| Compound | Symmetry | System | Functional | Remark | Result |
|---|---|---|---|---|---|
| AgLuFr2Br6 | Fm-3m | under uniaxial strain of +1.5% in the [110] direction | r2SCAN+D3(BJ)-ATM | - | theoretical Eg^dir 4.078 eV |
| AlPd3 | P4/mbm | - | hybrid DFT (HSE06) | doubtful: it includes the strain energy of another functional's geometry | E_f -0.8 eV atom⁻¹ |
| SnSbAsO6 | P312 | - | DFT (r2SCAN) | - | E_f -1.4 eV atom⁻¹ |
| Al2NP | P-4m2 | - | PET-OMAD-S (machine-learned potential) | without LO-TO splitting | highest Γ-point phonon frequency 533 cm⁻¹ |
| Mo2VP3 | R32 | - | DFT (PBEsol) | - | cell volume per atom 14 Å³/atom |
| CrMgCl6 | R-3 | - | r2SCAN+SOC | - | density of states within about 0.2 eV of the Fermi energy 0.487 states/eV per atom; highest spin magnetic moment among all atomic sites 2.520 μB; maximum on-site orbital magnetic moment (absolute value) 0.024 μB |
| MoGdN3 | Cmcm | - | mBEEF | doubtful | electron effective mass m* 0.87 mₑ |
| MgHg2O3 | Pmm2 | - | SevenNet-l3i5 (machine-learned potential) | - | wavenumber of the lowest-lying optical phonon at the Brillouin zone centre (negative if imaginary) 11.60 cm⁻¹ |